Simulation summary

Crystal  Symmetry  Functional  Result
ordered MgTe₀.₇₅S₀.₂₅  Pmm2, No. 25  r2SCAN+rVV10 with independent particles and HSE06's gap  polarization anisotropy of the absorption onset 0.26 eV; IPA optical dielectric constant 4.94; theoretical maximum solar cell efficiency for a film 500 nm thick 4.1 %; α at λ = 589 nm 0.00 per μm
VMo₃  Fm3̄m, No. 225  r²SCAN  ρ(300 K) for 8 nm × 8 nm wire (r2SCAN, SOC-corrected where applicable) 14.7 uOhm cm; Drude momentum relaxation time of electrons at 300 K in r2SCAN, with any spin-orbit coupling correction included 17.6 fs; Ziman resistivity ρe-ph at T = 77 K 0.45 uOhm cm; plasma frequency (r2SCAN, with any SOC correction) 7.54 eV; phonon-limited TCR at 300 K (r2SCAN, including any SOC correction) 0.394 % per K; r2SCAN electrical resistivity anisotropy ratio (max/min, including any SOC correction) 1.00